First-principles data

formula & symmetry & system & method & remark & result & lab value \\
\hline
ZnAlSbTe & R3m, No. 160 & - & r2SCAN+rVV10 & - & magnetic moment per atom 0.0 Bohr magnetons per atom & - \\
Li$_{5}$Ni$_{4}$GaTi$_{2}$O$_{12}$ & C2, No. 5 & - & HSE06 hybrid DFT & - & theoretical direct band gap 4.19 eV & - \\
Cu₂ZnTiS₄ & P-42m, no. 111 & - & HSEsol & - & ε$_{∞}$ 6.77; lowest optical phonon frequency at Γ 71 cm-1; maximum phonon frequency ω$_{max}$ at Γ (with NAC) 494 cm-1 & - \\
Tl2NiMnO6 & P21/c & - & r2SCANh & - & max. atomic moment 2.69 μB; magnetization 0.54 T; energetic preference for ferromagnetism over the lowest-lying alternative ordering 3 meV per magnetic atom & - \\
Sc2Pt3Si2 & Pbam & - & r2SCAN meta-GGA & - & enthalpy of formation -1.3 eV atom⁻¹ & - \\
Sn$_{23}$O$_{44}$ & P2/m, No. 10 & gap: G0W0, wavelength: 589, thickness: 500 & r2SCAN meta-GGA & - & theoretical Kane energy E$_{P}$ of the lowest direct interband transition 0.51 eV & - \\
Tl$_{2}$Sb$_{2}$O(PO$_{4}$)$_{2}$(111) surface & P-1, No. 2 & - & r2SCAN meta-GGA & - & surface energy 0.1 J m⁻² & - \\
Ca$_{2}$CuZn$_{2}$P$_{3}$ & P6$_{3}$/mmc, No. 194 & - & r2SCAN meta-GGA & - & theoretical band gap 0.4 eV & - \\
RbNbS$_{2}$ & P-6m2, No. 187 & wavelength: 850, thickness: 1500, diameter: 20, bias: 2, gap: HSE06, bands: hse06 & a photodiode's simulation (drift-diffusion, with HSE06's gap and carriers and r2SCAN+rVV10's spectrum) & - & photodiode 3 dB bandwidth 5.13 GHz; quantum efficiency under 850 nm illumination 100 %; bandwidth-efficiency product 5.13 GHz; photodiode saturation current density 277.5 A/cm² & - \\
ordered MgSe$_{0.5}$S$_{0.5}$ & R3m, No. 160 & - & r2SCAN meta-GGA & - & r2SCAN-calculated ε$_{inf}$ 4.01 & - \\
Sc$_{2}$Mg$_{6}$N & P-3m1, No. 164 & spin-orbit: if heavy & r2SCAN meta-GGA & - & electrical resistivity due to phonon scattering at room temperature in the direction of highest conductivity (r²SCAN plus any spin-orbit coupling correction) 9.03 uOhm cm; maximum-to-minimum directional resistivity ratio from r2SCAN with any spin-orbit coupling correction 5.66; r2SCAN Ziman electron-phonon resistivity at 77 K, SOC-corrected where applicable 1.16 uOhm cm; temperature coefficient of the phonon-limited resistivity at room temperature (r2SCAN, with any spin-orbit correction) 0.407 % per K; electron Drude lifetime τ$_{D}$ at room temperature from r2SCAN, with spin–orbit correction if any 20.7 fs; r2SCAN plasma energy including any spin-orbit correction 4.36 eV & - \\
BeAl$_{10}$O$_{16}$ & R3m, No. 160 & temperature: 300, grain: 20 & HSE06 hybrid DFT & - & lattice part of the thermal conductivity parallel to c at room temperature (Boltzmann transport theory, HSE06 hybrid DFT) 9.96 W m-1 K-1 & - \\
Hg$_{3}$UO$_{6}$ & R-3, No. 148 & temperature: 300 & Boltzmann equation in the hybrid HSE06 & - & orientation-averaged phonon thermal conductivity at room temperature calculated with the HSE06 hybrid functional 1.28 W m-1 K-1; min. principal κ$_{L}$ (300 K, BTE, HSE06) 0.95 W m-1 K-1; HSE06 Boltzmann-transport lattice thermal conductivity anisotropy (highest/lowest direction) at room temperature 1.51; mean relative phonon linewidth at room temperature (BTE, HSE06) 3.25 %; wave-like tunneling fraction of κ$_{L}$ at room temperature from the Boltzmann transport equation with HSE06 22.56 % & - \\
Cs$_{4}$FeIrO$_{6}$ & C2, No. 5 & - & r2SCAN+U & - & magnetic moment per atom 0.0 Bohr magnetons per atom & - \\
ScZr$_{6}$N$_{8}$ & Fm-3m, No. 225 & - & r2SCAN meta-GGA & - & shear modulus μ 170 GPa; elastic modulus 412 GPa & - \\
Föppl-structure lithium peroxide & - & - & r2SCAN meta-GGA & - & density 2.39 g cm⁻³; energy above the convex hull of competing phases -34 meV/atom; cohesive energy (E$_{coh}$) 3.74 eV atom⁻¹ & density = 2.31 g/cm³ (hexagonal, 298 K) \\
Pd$_{3}$S & Cmcm, No. 63 & - & DFT (PBEsol) & - & magnetic moment per atom 0.0 Bohr magnetons per atom & - \\
ordered TiSe$_{0.5}$S$_{1.5}$(001) surface & C2/m, No. 12 & - & r2SCAN+rVV10 & - & surface energy 0.2 J m⁻² & - \\
Ni$_{10}$Si$_{2}$AsO$_{16}$ & R-3m, No. 166 & - & r2SCAN meta-GGA & the magnetic order is undecided & magnetic moment per atom 0.3 Bohr magnetons per atom & - \\
Rb$_{2}$NiF$_{5}$ & P4/mmm, No. 123 & - & r2SCAN+U & - & magnetic moment per atom 0.0 Bohr magnetons per atom & - \\
K$_{7}$BaHfNb$_{7}$O$_{24}$ & R3m, No. 160 & - & r2SCAN, for one domain at 0 K & - & absolute c-axis piezoelectric strain coefficient d$_{33}$ 8.7 pC/N & - \\
SnNb$_{3}$O$_{8}$ & Pmmm, No. 47 & - & r2SCAN meta-GGA & - & rms Fermi velocity 4.40 10⁵ m/s & - \\
MgNiO2 & R-3m & temperature: 300 & r2SCAN+U & - & four-phonon contribution to the total scattering rate of heat-carrying phonons at room temperature (BTE, r2SCAN+U) 5.9 %; mean free path at which the normalized cumulative κ$_{ph}$ reaches 0.5 at room temperature in r²SCAN+U BTE calculations 44.5 nm & - \\
Mg$_{3}$GeSbN$_{5}$ & P2$_{1}$, No. 4 & - & r2SCAN+rVV10 & - & density 4.41 g cm⁻³; energy above the convex hull of competing phases 42 meV/atom; cohesive energy (E$_{coh}$) 4.27 eV atom⁻¹ & - \\